DFT results

According to r2SCAN molecular dynamics, the recoil ejection of O from the surface of clean amorphous InGaZnO4 surface (O knocked outward at 0° to the surface normal, starting 0.38 Å below the highest atom, 2 O-Ga bonds to the substrate, 1.16 nm² supercell at 0 K) (remark: not checked against measurements; a learned potential made the glass) has an estimated asymptotic outward kinetic energy of O for an initial recoil energy of 7.416 eV of 0.57 eV and an estimated asymptotic outward kinetic energy of O for an initial recoil energy of 9.022 eV of 2.40 eV.